DFT results

- one fluorine atom introduced into the amorphous Ti35Al15N50 structure, one cell, peak of the easiest percolating path (highest saddle), atoms nearby Al 1.82 Å, Ti 2.06, 2.26, 2.30, 2.49, 2.60 Å, bare DFT energy without ZPE: r2SCAN meta-GGA (remark: not checked against measurements; a most stable site has a host atom moved to another place, and a lower one may have been missed; for H in metallic glasses such barriers are mostly above the measured ones; a learned potential made the glass) activation energy of diffusion 3.67 eV